Calculated properties

band alignment in G0W0 (on r2SCAN's bands) gives the O7Pr2Sc2Sr(100) surface in Cmc2_1 (against: Si) (remark: from the mean of two faces 0.5 eV apart; about 0.4 eV more on a face of like energy; 4f levels left out) a CBO vs Si (G0W0, most stable face) of 4.97 eV.
band alignment in G0W0 (on r2SCAN's bands) gives the AuCs2I5(100) surface in I4mm (remark: about 1.2 eV more on a face of like energy) a CBO vs Si (G0W0, most stable face) of -0.34 eV.